Hf$_4$GeSe$_5$ in C2/m / r²SCAN / mean Bader atomic volume of hafnium 13.8 Å³ / mean Bader atomic volume of germanium 24.8 Å³ / mean Bader atomic volume of selenium 30.4 Å³
AuSn3As2 in Immm / r²SCAN / enthalpy of formation -0.1 eV atom⁻¹
SnPtHo in P-62m / r²SCAN / ρλ figure of merit along the worst transport axis 48.4 ×10⁻¹⁶ Ω m²
CaK$_2$As$_2$O$_7$ in P2$_1$/c / r2SCAN shifted to the HSE06 gap / n at 589 nm along the indicatrix axis 27° from the crystallographic c axis 1.64 / refractive index along the b axis at 589 nm 1.66 / n (λ = 589 nm, E at 43° to a) 1.67
CuIr$_4$Sc$_5$ in P4/mmm / r²SCAN / plasma energy 4.26 eV / rms band velocity at the Fermi level 6.30 ×10⁵ m/s / resistivity–mean free path product (ρλ) 18.3 ×10⁻¹⁶ Ω m² / ω$_p$,min 4.22 eV / Drude plasma energy (maximum over directions) 4.34 eV / ρλ product along the best axis 15.9 ×10⁻¹⁶ Ω m²
Np$_3$InRb$_3$S$_8$ in R-3m / r2SCAN+rVV10 / Rb 4p electron count per atom (filled states) 6.0 / Rb 4p-band center vs. E$_F$ (occupied states) -11.66 eV / In 5s electron count per atom (filled states) 0.9 / In 5s-band center vs. E$_F$ (occupied states) -6.75 eV / In 5p electron count per atom (filled states) 1.5 / Np 6d electron count per atom (filled states) 2.0
C$_5$H$_{16}$CdCl$_2$O$_9$P$_2$ in P-1 / r2SCAN+rVV10 / average Bader charge of Cd 1.46 e / average Bader charge of H 0.26 e / average Bader charge of C 0.01 e / average Bader charge of P 3.66 e / average Bader charge of O -1.39 e / average Bader charge of Cl -0.22 e
C$_{16}$H$_{12}$O$_5$S in P-1 / HSE / calculated band gap E$_g$ 3.5 eV
Ir$_2$TaZrLa in I-4m2 / r²SCAN / Fermi-level density of states g(E$_F$) in the presence of SOC 0.56 per eV per atom / cohesive energy E$_c$ including the spin-orbit interaction 6.73 eV atom⁻¹
EuAgIn in Imm2 / r²SCAN / total magnetic moment per atom 0.0 μB/atom
PuKCsBr$_6$ in P-31c / r2SCAN+rVV10 shifted to the HSE06 gap / calculated optical absorption onset relative to E$_g$ 0.33 eV / direct optical absorption onset E$_{onset}$ at 10 μm⁻¹ 3.07 eV / direct absorption coefficient at 589 nm 0.00 per μm / ideal PCE at 0.5 μm absorber thickness (direct transitions only) 10.5 %
Ni$_3$AsSe in Pmc2$_1$ / r²SCAN / reflectance (λ = 450 nm) 47 % / reflectance (λ = 550 nm) 57 % / reflectance (λ = 633 nm) 57 % / reflectance (λ = 650 nm) 58 %
Co$_2$GdB$_2$C in I4/mmm / r²SCAN / reflectance (λ = 450 nm) 57 % / reflectance (λ = 550 nm) 57 % / reflectance (λ = 633 nm) 57 % / reflectance (λ = 650 nm) 56 %
CoSiB$_2$O$_6$ in R-3 / r2SCAN+U / O 2p electron count per atom (filled states) 5.0 / centre of gravity of the occupied O 2p states with respect to the top of the valence band -3.75 eV
CdTl$_2$F$_8$ in C2/m / r²SCAN / atomic volume 15 A^3/atom
BaCa2LaCo in P4/mmm / r²SCAN / shear modulus of elasticity 16.2 GPa / elastic modulus 39.1 GPa / transverse contraction ratio 0.21 / theoretical density 3.70 g cm⁻³ / bulk modulus of elasticity 22.0 GPa / universal anisotropy index A^U 0.51
AlFeZr in Imma / r²SCAN / magnetization 0.34 T / spin polarization at E$_F$ 1 %
VTa$_4$Si$_3$ in I4/mcm / r²SCAN / principal EFG component V$_{zz}$ at the Ta site 5.98 ×10²¹ V/m² / tantalum electric field gradient (EFG) asymmetry parameter 0.20 / magnitude of e²qQ/h at the Ta site 458 MHz / highest pure quadrupole resonance frequency of tantalum 97.8 MHz / principal EFG component V$_{zz}$ at the V site -5.66 ×10²¹ V/m² / vanadium electric field gradient (EFG) asymmetry parameter 0.00
Cr3Ni in Cmmm / r²SCAN / mean Bader atomic volume of chromium 12.2 Å³ / mean Bader atomic volume of nickel 12.8 Å³
Zr5ZnGe3 in P63/mcm / r²SCAN / Ge 4p electron count per atom (filled states) 3.1 / Ge 4p-band center vs. E$_F$ (occupied states) -2.66 eV
NbAg$_2$KSe$_4$ in Ama2 / r2SCAN + SOC / spin-orbit-induced spin splitting in the valence band 5 meV / linear-in-k valence-band spin-splitting parameter 0.15 eV Å / conduction-band spin splitting 1 meV
In$_2$AuRh in P4/mmm / r²SCAN / interband imaginary permittivity ε″ at 0.5 eV 62 / interband imaginary permittivity ε″ at 0.75 eV 43 / interband imaginary permittivity ε″ at 1 eV 26 / interband imaginary permittivity ε″ at 1.25 eV 16 / interband imaginary permittivity ε″ at 1.5 eV 15 / interband imaginary permittivity ε″ at 2 eV 17
Ru$_4$Mn$_3$V in Pmmm / r²SCAN / ρλ figure of merit along the worst transport axis 14.7 ×10⁻¹⁶ Ω m² / spin polarization P of the electric current 26 %
Tl2SrBr4 in C2/m / r2SCAN+rVV10 / calculated smallest direct gap including spin–orbit coupling (SOC) 3.28 eV